* amorphous Ga-Zn oxide (Ga:Zn = 5:1), O atom (bonded to 3 Ga at 1.89 to 2.04 Å), defect-free, quenched sample 7: DFT (r2SCAN) (remark: such values missed their lab check; a learned potential made the glass) ¹⁷O quadrupolar coupling constant C_Q 6.21 MHz, asymmetry parameter of the nuclear quadrupole interaction 0.46
* a-InGaO (In:Ga = 2:1), In atom (bonded to 5 O and 2 H; to 6 O without the defect; 2.04 Å from the defect) at an O vacancy holding two H (charge 0; as two H on metals; the missing O was bonded to 2 In and 2 Ga; nearest metals In at 1.9 Å, Ga at 2.1 Å, In at 2.1 Å, Ga at 2.9 Å and Ga at 3.4 Å): DFT (r2SCAN) (remark: such values missed their lab check, which had only other elements; a learned potential made the glass; includes a lasting rearrangement of the glass) ¹¹⁵In C_Q 192 MHz, asymmetry parameter of the nuclear quadrupole interaction 0.72
* (111)-stacked superlattice of perovskite-structured BaTiO3 and BaSnO3, cation planes per layer: 2/2, stress: 0, space group: R-3m, axes: pseudocubic, a ≤ b ≤ c: DFT-PBEsol (remark: not checked against measurements) cell length a 4.046 Å, b-axis length 4.046 Å, lattice constant c 4.046 Å, volume per formula unit 66.22 Å3, mean bridging-anion bond angle between neighbouring octahedra 179.9 degrees
* wurtzite aluminium nitride (P63mc, hexagonal), germanium–zinc complex (Ge(Al)–Zn(Al)), charge +1, spin 1/2, about C1 symmetry, nucleus: Al with 4 N at 1.87 to 1.90 Å, 1.9 Å from the atom with the most spin, the lower in isotropic coupling's size of 2 such: PBEsol on HSE06 geometries ²⁷Al quadrupolar coupling constant 4.34 MHz, Voronoi atomic spin population ρ 0.000 electrons
* Au_3 on Mo(110)-(2×1)-O (0.5 ML, threefold hollow sites), energetically best arrangement flat on the substrate: r2SCAN+rVV10 shortest Au-Au internuclear distance in the cluster 2.75 Å, d_min to surface Mo 2.73 Å, net atomic charge summed over the cluster, Bader method -0.90 e, cluster net spin magnetic moment from Hirshfeld analysis 0.0 μ_B, cluster–support adhesion energy, E_adh (gas-phase cluster fixed in the adsorbed geometry as reference, positive for binding) 7.06 eV
* beta-gallium sesquioxide, arsenic replacing gallium (As(Ga)), on Ga bonded to 4 O at 1.84 Å on average, magnetization 0 μB per cell at charge +2 and 1 μB per cell at charge +1: DD-r2SCAN (remark: one charge is never the lowest (negative U); such values missed their lab check) vertical optical ionization energy, electron to the conduction band, initial charge state +1 3.54 eV
* tetragonal (P42/nmc) ZrO2:Na with Na at a cation-site fraction of 6.25% and compensating V_O at an O-site fraction of 4.69%, cell and ions relaxed to zero stress, single Zr30Na2O61 SQS cell: DFT-PBEsol (remark: not checked against measurements) shortest axis of the pseudocubic unit cell 5.085 Å, second-longest pseudocubic lattice parameter 5.087 Å, largest pseudocubic lattice parameter 5.135 Å
* isolated In adatom on NH-terminated TiN(111) (1 ML NH on the sites of the next N layer): r2SCAN+rVV10 (remark: this method missed its lab check on metal adatoms; an idealized termination) adsorption energy relative to the free atom (negative = bound) -2.007 eV
* tungsten monocarbide (WC) (P-6m2, hexagonal), gold replacing tungsten (Au(W)): DFT (r2SCAN) Au Bader charge 0.01 e, local magnetic moment on Au 0 μ_B, relaxation volume 3.2 Å3, d_min(Au-C) 2.34 Å, d_min(Au-W) 2.82 Å
* Ni(CH3CH(CH3)NCHCHNC(CH3)CH3)(iPr-dad) adsorbed on Ni/Si-terminated NiSi(010) (axes b < a < c), iPr-dad: 1,4-diisopropyl-1,4-diazabutadiene: rev-vdW-DF2 (remark: this method missed its lab check; some starts fell apart, so it may be short-lived) formation energy ΔEf with respect to solid nickel and gaseous CH4, NH3 and H2 12.01 eV
* reaction Ru(CH2CHCHCH2)(PhEt)(g) → Ru(s) + cyclo[C(CHCH2)CHCHCHCHCH](g) + 2 C2H4(g), PhEt: ethylbenzene: optB88-vdW//rev-vdW-DF2 (remark: this method missed its lab check, putting depositions too far uphill) electronic reaction energy ΔEr 0.39 eV, ΔG_rxn (200 °C, each gas at 1 bar) -1.43 eV, ΔG_rxn (300 °C, each gas at 1 bar) -1.78 eV, ΔG_rxn (400 °C, each gas at 1 bar) -2.13 eV
* Hf0.75Zr0.25O2 + 3.12 at.% Mg (cation basis), orthorhombic Pbca, antipolar, with 1.56% of O sites empty to balance the dopant charge, cell and ions relaxed to zero stress, single Hf23Zr8MgO63 SQS cell: HSE06 on r2SCAN+rVV10 geometries (remark: not checked against measurements) HOMO offset relative to the polar orthorhombic Pca2_1 phase, with levels aligned at the anions -0.10 eV, conduction band edge relative to that of the polar Pca21 phase, with levels aligned at the anions 0.16 eV